[HSE] F on O's site in amorphous InGaZnO4 of low density (5.24 g/cm³), at an O site originally bonded to Ga at 1.83 Å, Zn at 1.98 Å, In at 2.05 Å (remark: a learned potential made the glass; not checked against measurements; one site in one model): energy change on filling the oxygen vacancy from ½F2 (charge 0 before and +1 after, Fermi level at the conduction band edge, negative if favourable) = -3.65 eV, energy change on filling the oxygen vacancy from ½F2 (charge +2 before and +1 after, Fermi level at the conduction band edge, negative if favourable) = -4.80 eV
[r²SCAN] F on O's site in amorphous Ga-Zn oxide (Ga:Zn = 1:1), at an O site originally bonded to Ga at 1.83 Å, Zn at 1.97 Å, Zn at 2.07 Å, Zn at 2.31 Å (remark: a learned potential made the glass; not checked against measurements; one site in one model): energy change on filling the oxygen vacancy from ½F2 (charge 0 before and +1 after, Fermi level at the conduction band edge, negative if favourable) = -4.46 eV, energy change on filling the oxygen vacancy from ½F2 (charge +2 before and +1 after, Fermi level at the conduction band edge, negative if favourable) = -5.86 eV
[HSE06 (relaxed in HSE06)] one N atom replacing one O atom in amorphous In-Ga-Zn oxide (In:Ga:Zn atomic ratio 1:1:2), at an O position whose bonds measured 1.80 and 1.88 Å to Ga and 1.96 Å to Zn before the defect was introduced (remark: a learned potential made the glass; not checked against measurements, and a related check on crystals missed; one site in one model): energy change on filling the oxygen vacancy from ½N2 (charge 0 before and -1 after, Fermi level at the conduction band edge, negative if favourable) = -0.44 eV, energy change on filling the oxygen vacancy from ½N2 (charge +2 before and -1 after, Fermi level at the conduction band edge, negative if favourable) = -0.60 eV
[HSE] F-doped amorphous In-Zn-O (one F_O, In:Zn = 1:5), O site originally coordinated by four Zn atoms at 1.96, 1.99, 2.01 and 2.09 Å (remark: a learned potential made the glass; not checked against measurements; one site in one model): energy change on filling the oxygen vacancy from ½F2 (charge 0 before and +1 after, Fermi level at the conduction band edge, negative if favourable) = -4.43 eV, energy change on filling the oxygen vacancy from ½F2 (charge +2 before and +1 after, Fermi level at the conduction band edge, negative if favourable) = -3.84 eV
[HISS] one F atom replacing one O atom in amorphous In-Ga-Zn oxide (In:Ga:Zn atomic ratio 2:1:3), at an O position whose bonds measured 1.88 and 1.92 Å to Zn and 2.04 Å to In before the defect was introduced (remark: a learned potential made the glass; not checked against measurements; one site in one model): energy change on filling the oxygen vacancy from ½F2 (charge 0 before and +1 after, Fermi level at the conduction band edge, negative if favourable) = -4.30 eV, energy change on filling the oxygen vacancy from ½F2 (charge +2 before and +1 after, Fermi level at the conduction band edge, negative if favourable) = -5.00 eV
[HISS] F-doped amorphous In-Ga-O (one F_O, In:Ga = 3:1), at an O position whose bonds measured 1.84 and 1.88 Å to Ga and 2.18 Å to In before the defect was introduced (remark: a learned potential made the glass; not checked against measurements; one site in one model): energy change on filling the oxygen vacancy from ½F2 (charge 0 before and +1 after, Fermi level at the conduction band edge, negative if favourable) = -4.59 eV, energy change on filling the oxygen vacancy from ½F2 (charge +2 before and +1 after, Fermi level at the conduction band edge, negative if favourable) = -4.94 eV
[HISS] one F atom replacing one O atom in amorphous In-Ga-Zn oxide (In:Ga:Zn atomic ratio 3:1:2), at an O position whose bonds measured 1.93 and 1.94 Å to Zn and 2.05 Å to In before the defect was introduced (remark: a learned potential made the glass; not checked against measurements; one site in one model): energy change on filling the oxygen vacancy from ½F2 (charge 0 before and +1 after, Fermi level at the conduction band edge, negative if favourable) = -4.50 eV, energy change on filling the oxygen vacancy from ½F2 (charge +2 before and +1 after, Fermi level at the conduction band edge, negative if favourable) = -5.34 eV
[r²SCAN] Cl_O defect in amorphous In2O3, O site originally coordinated by four In atoms at 2.09, 2.14, 2.21 and 2.27 Å (remark: a learned potential made the glass; not checked against measurements; one site in one model; a lower form of another sort isn't counted): energy change on filling the oxygen vacancy from ½Cl2 (charge 0 before and +1 after, Fermi level at the conduction band edge, negative if favourable) = -1.89 eV, energy change on filling the oxygen vacancy from ½Cl2 (charge +2 before and +1 after, Fermi level at the conduction band edge, negative if favourable) = -1.03 eV
[r²SCAN] F_O defect in amorphous Ga2O3, O site, originally CN = 3 with r(O–Ga) = 1.82, 1.87, 2.16 Å (remark: a learned potential made the glass; not checked against measurements; one site in one model): energy change on filling the oxygen vacancy from ½F2 (charge 0 before and +1 after, Fermi level at the conduction band edge, negative if favourable) = -4.10 eV, energy change on filling the oxygen vacancy from ½F2 (charge +2 before and +1 after, Fermi level at the conduction band edge, negative if favourable) = -4.97 eV
[HSE] one F atom replacing one O atom in amorphous In-Ga-Zn oxide (In:Ga:Zn atomic ratio 2:3:1), at an O position whose bonds measured 1.85 and 2.02 Å to Ga and 2.09 Å to In before the defect was introduced (remark: a learned potential made the glass; not checked against measurements; one site in one model): energy change on filling the oxygen vacancy from ½F2 (charge 0 before and +1 after, Fermi level at the conduction band edge, negative if favourable) = -4.45 eV, energy change on filling the oxygen vacancy from ½F2 (charge +2 before and +1 after, Fermi level at the conduction band edge, negative if favourable) = -4.13 eV
[HSE06 (relaxed in HSE06)] one N atom replacing one O atom in amorphous In-Ga-Zn oxide (In:Ga:Zn atomic ratio 4:1:1), O site originally coordinated by Ga (1.98 Å) and three In (2.11, 2.23 and 2.43 Å) (remark: a learned potential made the glass; not checked against measurements, and a related check on crystals missed; one site in one model): energy change on filling the oxygen vacancy from ½N2 (charge +2 before and -1 after, Fermi level at the conduction band edge, negative if favourable) = 1.36 eV
[r²SCAN] Cl-doped amorphous In-Zn-O (one Cl_O, In:Zn = 5:1), O site, originally CN = 3 with r(O–In) = 2.04, 2.11, 2.15 Å (remark: a learned potential made the glass; not checked against measurements; one site in one model): energy change on filling the oxygen vacancy from ½Cl2 (charge 0 before and +1 after, Fermi level at the conduction band edge, negative if favourable) = -2.69 eV, energy change on filling the oxygen vacancy from ½Cl2 (charge +2 before and +1 after, Fermi level at the conduction band edge, negative if favourable) = -1.64 eV
[HISS] N on O's site in amorphous In-Zn oxide (In:Zn = 2:1), at an O site originally bonded to Zn at 2.09 Å, In at 2.15 Å, In at 2.17 Å, In at 2.21 Å (remark: a learned potential made the glass; not checked against measurements, and a related check on crystals missed; one site in one model): energy change on filling the oxygen vacancy from ½N2 (charge +2 before and -1 after, Fermi level at the conduction band edge, negative if favourable) = -0.12 eV
[HSE06 (relaxed in HSE06)] one F atom replacing one O atom in amorphous In-Ga-Zn oxide (In:Ga:Zn atomic ratio 2:1:1), O site originally coordinated by Zn (1.94 Å) and three In (2.12, 2.14 and 2.19 Å) (remark: a learned potential made the glass; not checked against measurements; one site in one model): energy change on filling the oxygen vacancy from ½F2 (charge 0 before and +1 after, Fermi level at the conduction band edge, negative if favourable) = -4.23 eV, energy change on filling the oxygen vacancy from ½F2 (charge +2 before and +1 after, Fermi level at the conduction band edge, negative if favourable) = -4.59 eV
[HSE06 (relaxed in HSE06)] N-doped amorphous In-Zn-O (one N_O, In:Zn = 1:2), at an O site with original Zn–O bonds of 1.95 and 1.98 Å and In–O bonds of 2.17 and 2.28 Å (remark: a learned potential made the glass; not checked against measurements, and a related check on crystals missed; one site in one model): energy change on filling the oxygen vacancy from ½N2 (charge 0 before and -1 after, Fermi level at the conduction band edge, negative if favourable) = 1.47 eV, energy change on filling the oxygen vacancy from ½N2 (charge +2 before and -1 after, Fermi level at the conduction band edge, negative if favourable) = 3.38 eV
[DD-PBE0] one F atom replacing one O atom in amorphous In-Ga-Zn oxide (In:Ga:Zn atomic ratio 3:1:1), O site originally coordinated by Zn (2.07 Å) and three In (2.12, 2.16 and 2.22 Å) (remark: a learned potential made the glass; not checked against measurements; one site in one model): energy change on filling the oxygen vacancy from ½F2 (charge 0 before and +1 after, Fermi level at the conduction band edge, negative if favourable) = -4.47 eV, energy change on filling the oxygen vacancy from ½F2 (charge +2 before and +1 after, Fermi level at the conduction band edge, negative if favourable) = -5.18 eV